Computed values

According to r²SCAN, dihafnium nitride [#141] (lattice fixed to that of Ti2N) has a mean distance to the nearest neighbour of 2.066 Å and a mean distance from the Hf site to its 3 nearest neighbours of 2.089 Å.
At the PBEsol level, AgNaSn2I6 [#146] shows a bulk modulus of 21 GPa.
At the r²SCAN level, In3Al2N4As [#160] (ε_biax = -1% in the (10-10) plane) shows a lowest optical phonon at the zone centre (negative if imaginary) of 44.41 cm⁻¹.
At the LDA level, CoGaGe [F-43m] shows a density of states within about 0.2 eV of the Fermi level of 0.623 states/eV per atom, a mean Fermi velocity of 6.078 10⁵ m/s, a shear modulus (Hill average) of 48.20 GPa, a Young's modulus (Hill average) of 131.0 GPa, an elastic constant C11 of 210.2 GPa and an elastic constant C12 of 126.4 GPa.
At the HSE06+D3(BJ) level, PtF2Br2 [Cmmm] shows a mean electron mass of 0.62 electron masses.
At the r²SCAN level, RhCuTe4 [#10] (+1.6% axial strain along [100] at fixed cross-section) shows a mean distance to the nearest neighbour of 2.622 Å, a shortest distance from Cu to its first shell of neighbours of 2.576 Å and a longest distance from Cu to its first shell of neighbours of 3.128 Å.
At the rev-vdW-DF2 level, PdB [I4/mmm] shows a calculated band gap of 0.0 eV.
At the r²SCAN level, WCo2GeSi2 [#99] (remark: without LO-TO splitting) shows a top optical phonon of 386 cm⁻¹.
According to r²SCAN, Ga4CO4 [#36] has a density of 4.823 g/cm³, a mean distance to the nearest neighbour of 1.875 Å, a lattice constant a of 5.952 Å, a lattice constant b of 8.778 Å, a lattice constant c of 9.356 Å and a mean distance from Ga to its 4 nearest neighbours of 1.904 Å.
At the PBEsol level, CuPdZnGa [#216] shows a bulk modulus of 151 GPa.
At the SevenNet-l3i5 (machine-learned potential) level, HfV3CN3 [#38] shows a bulk modulus of 265 GPa.
According to PET-OMat-S (machine-learned potential), Ta2CN [#38] has an energy of formation of -0.7 eV per atom.
At the PBEsol level, RbZnP [#129] (remark: without LO-TO splitting) shows a top optical phonon of 274 cm⁻¹.
According to BLYP, wurtzite MgSe [P63mc] (-4.5% biaxial strain in the (10-10) plane, other dimensions held) has an energy relative to the unstrained cell of 36.27 meV/atom and a mean in-plane stress, positive in tension of -4.954 GPa.
At the PBEsol level, SrZn2P2 [#139] shows a shear modulus (Hill average) of 23.84 GPa, a Young's modulus (Hill average) of 63.67 GPa, an elastic constant C11 of 155.4 GPa, an elastic constant C12 of 18.76 GPa, an elastic constant C13 of 32.74 GPa and an elastic constant C33 of 105.8 GPa.
At the HSE06 level, AlGaSb2 [#160] (1/1 superlattice) shows a calculated band gap of 1.0 eV.